Simulation summary

rev-vdW-DF2 gives Nb_Al in CuAl₂(001) (θ phase, Al termination, depth 2.3 Å) a z(Nb) − z(top atoms of clean surface) of -2.24 Å, an off-centre displacement of the niobium atom of 0.11 Å, a closest niobium–copper contact distance of 2.67 Å, a closest niobium–aluminum contact distance of 2.74 Å, a q_Bader(Nb) of 0.27 e and a greatest distance moved by a host atom of 0.38 Å.